DFT results

| crystal | system | theory | remark | result |
|---|---|---|---|---|
| P occupying a lattice site of Si with additional H near the interface between a film of HfO<sub>2</sub> and its Si(001) substrate | distance from interface 1 0.4 Å, within Si, upper (001) face adjoining HfO<sub>2</sub> | HSE | one site in one model; includes a wider rearrangement of the stack; not checked against measurements | H binding energy with respect to the isolated atom, Fermi energy at the centre of the Si band gap (positive if binding is favourable) 1.79 eV; binding energy referenced to a single H atom in vacuum (n-type limit with E<sub>F</sub> at the Si CBM, positive for exothermic binding) 2.93 eV |
| V_P-H complex near the interface of coherently strained In<sub>0.5</sub>Ga<sub>0.5</sub>As on InP(001) | in the InP, 2.3 Å away from interface 1 | HISS | one site in one model; not checked against measurements | detachment energy of hydrogen as a free atom, with the charge state staying at +2 2.86 eV; detachment energy of hydrogen as a free atom, with the charge state staying at +1 1.94 eV; detachment energy of hydrogen as a free atom, with the charge state staying at 0 2.56 eV; detachment energy of hydrogen as a free atom, with the charge state staying at -1 2.12 eV; binding energy with respect to free atomic hydrogen (positive if favorable) for a Fermi level at the In<sub>0.5</sub>Ga<sub>0.5</sub>As valence band edge 2.61 eV; binding energy relative to an isolated H atom with the Fermi level at midgap of In<sub>0.5</sub>Ga<sub>0.5</sub>As (positive = bound) 2.20 eV |
| a Si dangling bond (backed by three Si) with added H near the interface of HfSiO4 on Si(001) | 0.6 Å into the Si from interface 2, the lower (001) face of Si against HfSiO4 | r²SCAN | one site in one model; a lower structure may be missing; the same calculation in HSE06 missed its lab check | detachment energy of hydrogen as a free atom, with the charge state staying at 0 3.47 eV; hydrogen binding energy referenced to the free atom for a Fermi level at the silicon valence band edge (positive when bound) 3.47 eV; H binding energy with respect to the isolated atom, Fermi energy at the centre of the Si band gap (positive if binding is favourable) 3.47 eV; binding energy referenced to a single H atom in vacuum (n-type limit with E<sub>F</sub> at the Si CBM, positive for exothermic binding) 3.31 eV |
| C_O + H near the a-Al<sub>2</sub>O<sub>3</sub>/bixbyite-In<sub>2</sub>O<sub>3</sub>(001) interface | in the bixbyite In<sub>2</sub>O<sub>3</sub> region, d = 2.5 Å from interface 1 | HISS | one site in one model; includes a wider rearrangement of the stack; not checked against measurements | detachment energy of hydrogen as a free atom, with the charge state staying at +2 1.20 eV; H binding energy relative to the gas-phase atom (positive when bound, electron chemical potential at the CBM of bixbyite In<sub>2</sub>O<sub>3</sub>) 2.62 eV |
| an O vacancy with added H near the interface of amorphous Al2O3 on amorphous SiO2 | 1.2 Å into the amorphous Al2O3 from interface 2 | HSE | one site in one model; a lower structure may be missing; the passivant doesn't stay bonded at the defect; includes a wider rearrangement of the stack; not checked against measurements | detachment energy of hydrogen as a free atom, with the charge state staying at +2 1.39 eV |
| C dangling bond (backed by three C) with added H near the interface of SiO2 on diamond(111) | 0.9 Å into the diamond from interface 1 | HISS | one site in one model; a lower structure may be missing; not checked against measurements | detachment energy of hydrogen as a free atom, with the charge state staying at 0 4.55 eV; binding energy (positive if bound) relative to a free H atom (Fermi level at the VBM of diamond) 4.47 eV; binding energy (positive if bound) relative to a free H atom (Fermi level at mid-gap of diamond) 4.55 eV; binding energy (positive if bound) relative to a free H atom (Fermi level at the CBM of diamond) 2.26 eV |
| O vacancy plus H close to the interface between Al<sub>2</sub>O<sub>3</sub> and the (0001) face of GaN | Al<sub>2</sub>O<sub>3</sub>/GaN interface #2 (N-polar, (000-1)), 1.1 Å on the amorphous Al<sub>2</sub>O<sub>3</sub> side | HSE | one site in one model; the defect moves or rebonds away from this site; the passivant doesn't stay bonded at the defect; includes a wider rearrangement of the stack; its depth differs with its charge; not checked against measurements | detachment energy of hydrogen as a free atom, with the charge state staying at 0 1.56 eV; H binding energy E<sub>b</sub> (free-atom reference, positive if bound, E<sub>F</sub> at the GaN CBM) 2.03 eV |
| V_O with added H near the a-ZrO<sub>2</sub>/a-Al<sub>2</sub>O<sub>3</sub> interface | 0.1 Å into the a-Al<sub>2</sub>O<sub>3</sub> from interface 1 | HSE | one site in one model; includes a wider rearrangement of the stack; not checked against measurements | detachment energy of hydrogen as a free atom, with the charge state staying at -1 2.51 eV; binding energy of H relative to a free H atom (positive if bound), Fermi level at the CBM of amorphous ZrO<sub>2</sub> 2.51 eV |
| gallium dangling bond back-bonded to three N atoms with an H atom added, near the interface of Si<sub>3</sub>N<sub>4</sub> on the polar faces of GaN | d = 0.6 Å into GaN, interface 1: Ga-polar GaN(0001)/Si<sub>3</sub>N<sub>4</sub> | r²SCAN | one site in one model; a lower structure may be missing; not checked against measurements | binding energy relative to an isolated H atom with the Fermi level at midgap of GaN (positive = bound) 2.67 eV; H binding energy E<sub>b</sub> (free-atom reference, positive if bound, E<sub>F</sub> at the GaN CBM) 3.36 eV |
| Ge dangling bond with three O back-bonds plus an added H atom near the interface between GeO<sub>2</sub> and Ge(111) | 5.9 Å into the a-GeO<sub>2</sub> from interface 2 | HSE | one site in one model; its depth differs with its charge; a lower structure may be missing; not checked against measurements | hydrogen binding energy referenced to the free atom for a Fermi level at the germanium valence band edge (positive when bound) 3.19 eV; H binding energy with respect to the isolated atom, Fermi energy at the centre of the Ge band gap (positive if binding is favourable) 3.53 eV |
| B on Si's site with added H near the interface of pseudomorphic Si0.75Ge0.25 on Si(001) | 3.4 Å on the silicon side of interface no. 1 | HISS | one site in one model; the passivant doesn't stay bonded at the defect; not checked against measurements | detachment energy of hydrogen as a free atom, with the charge state staying at -1 0.18 eV |
| V_O + H near the interface of o-Hf<sub>0.5</sub>Zr<sub>0.5</sub>O<sub>2</sub>(100) on amorphous Al<sub>2</sub>O<sub>3</sub> | 0.0 Å into the a-Al<sub>2</sub>O<sub>3</sub> from interface 1 | HSE | one site in one model; not checked against measurements | detachment energy of hydrogen as a free atom, with the charge state staying at +1 3.51 eV; detachment energy of hydrogen as a free atom, with the charge state staying at 0 2.87 eV; detachment energy of hydrogen as a free atom, with the charge state staying at -1 3.14 eV; binding energy (positive if bound) relative to a free H atom (Fermi level at the CBM of orthorhombic Hf0.5Zr0.5O2) 3.14 eV |
| C on O's site with added H near the interface of amorphous Al2O3 on β-Ga2O3(-201) | 3.4 Å into β-Ga<sub>2</sub>O<sub>3</sub> from interface 1 | HSE | one site in one model; not checked against measurements | detachment energy of hydrogen as a free atom, with the charge state staying at +2 2.71 eV; detachment energy of hydrogen as a free atom, with the charge state staying at +1 3.61 eV; detachment energy of hydrogen as a free atom, with the charge state staying at 0 3.93 eV; detachment energy of hydrogen as a free atom, with the charge state staying at -1 4.13 eV; binding energy (positive if bound) relative to a free H atom (Fermi level at the CBM of β-Ga2O3) 3.91 eV |
| Si on Ga's site with added H near the interface of pseudomorphic Al0.25Ga0.75N on GaN(0001) | d = 3.6 Å into GaN, interface 1: Ga-polar GaN(0001)/Al<sub>0.25</sub>Ga<sub>0.75</sub>N | r²SCAN | one site in one model; the passivant doesn't stay bonded at the defect; not checked against measurements | detachment energy of hydrogen as a free atom, with the charge state staying at +1 -0.65 eV; binding energy with respect to free atomic hydrogen (positive if favorable) for a Fermi level at the GaN valence band edge 2.12 eV; binding energy relative to an isolated H atom with the Fermi level at midgap of GaN (positive = bound) 0.94 eV |
| V_O with added H near the a-HfO<sub>2</sub>/a-InGaZnO<sub>4</sub> interface | 0.8 Å into the a-InGaZnO<sub>4</sub> from interface 1 | r²SCAN | one site in one model; includes a wider rearrangement of the stack; the passivant doesn't stay bonded at the defect; not checked against measurements | detachment energy of hydrogen as a free atom, with the charge state staying at +1 3.90 eV |
| C on O's site with added H near the interface of amorphous HfO2 on amorphous InGa3Zn2O8 | 6.8 Å into the amorphous InGa3Zn2O8 from interface 2 | HISS | one site in one model; includes a wider rearrangement of the stack; an unsure charge correction; not checked against measurements | detachment energy of hydrogen as a free atom, with the charge state staying at +3 3.94 eV |